Compound & Space group & Case & Theory & Remark & Work function [eV] \\
\hline
tetragonal LaC2 & I4/mmm & (001) surface, 13.1 Å thick layer & GGA-PBEsol & - & 4.13 \\
β-RuP4 & - & (001) surface, 4.7 Å thick layer & LDA & doubtful & 5.04 \\
NbMoS4 & Cm & nanosheet, 1-layer slab & r²SCAN & - & 6.18 \\
hexagonal ZrRuP & - & (10-10) surface, 11.1 Å thick layer & r²SCAN & - & 3.50 \\
ScCuSi & - & (10-10)-oriented film, thickness ≈ 11 Å, indices referred to the ordered cell & GGA-PBEsol & - & 3.22 \\
tetrataenite (NiFe) & - & (110) surface, 5.2 Å thick layer & RPBE & - & 4.49 \\
HfZr3 & P63/mmc & (0001) surface, 10.2 Å film & GGA-PBEsol & - & 4.34 \\
TaW & Cmmm & (010) surface, 6.9 Å film & WC & - & 4.90 \\
C54 TiGe2 & - & (001) surface, 10.9 Å thick layer & GGA-PBEsol & - & 4.11 \\
Mg4Ag5Cd & P4/mmm & (110) surface, 7.1 Å thick layer & GGA-PBE & - & 4.04 \\
Li2AuNiO4 & I-4m2 & (100) surface, 6.5 Å thick layer & r²SCAN & - & 4.92 \\
SnGe & R-3m & (0001) surface, 14.1 Å film, hydrogen-capped & GGA-PBEsol & - & 4.45 \\
SrCa & P4/mmm & (110) surface, 11.5 Å thick layer & GGA-PBEsol & - & 1.21 \\
AuCuSn2 & P-3m1 & (11-20) surface, 4.3 Å thick layer & GGA-PBE & - & 4.39 \\
NiAs-type CrSb & - & (10-10) surface, 13.9 Å thick layer & r²SCAN & - & 5.04 \\
Ti & - & (10-10) film, about 14 Å thick, with Ta for the outermost Ti & GGA-PBE & - & 3.88 \\
TaNbN & P4/nmm & (100) surface, 6.2 Å thick layer & LDA & - & 3.41 \\
PdAu & R-3m & (11-20) surface, 5.6 Å thick layer & rSCAN & - & 5.22 \\
CuAl4 & - & (001)-oriented film, slab thickness ca. 12 Å, Miller indices {311} in the underlying cubic lattice, Sn substitution at the outermost Al positions & GGA-PBEsol & - & 4.11 \\
Y4AgHg2In & R-3m & (11-20) surface, 10.3 Å thick layer & r2SCAN+rVV10 & - & 3.71 \\
V3B4 & Immm & (100) surface, 5.9 Å thick layer & GGA-PBEsol & - & 4.68 \\
NiGe & - & (001)-oriented film, approximately 12 Å thick, with Al on the outermost Ge sites & r²SCAN & - & 3.96 \\
NbWS4 & Cm & sheet, 1 layer & GGA-PBEsol & - & 5.92 \\
orthorhombic Ag3Sn & - & (100) surface, 9.6 Å thick layer & GGA-PBEsol & - & 4.50 \\